Computed values

The initial uptake of dichlorobis(cyclopentadienyl)hafnium with no inhibitor on bare Mo(110) versus amorphous SiO2 with 4.1 OH per nm² (precursor at 10 Pa) was studied in transition-state theory on rev-vdW-DF2//r²SCAN+rVV10 (no better than guessing on published processes) (remark: this method missed its lab check on sticking probabilities; first steps on ideal surfaces, not a film's selectivity; one patch of a glass that a learned potential made; the reference surface relaxed to a lower form; the slab has a lower form; this approach missed its lab check on selectivity; uptake on Mo(110) may be too high; uptake on SiO2 may be too low), where its log10(R_Mo(110)/R_SiO2) for uptake at 150 °C equals 3.9, its log10(R_Mo(110)/R_SiO2) for uptake at 250 °C equals 4.5 and its log10(R_Mo(110)/R_SiO2) for uptake at 350 °C equals 4.9.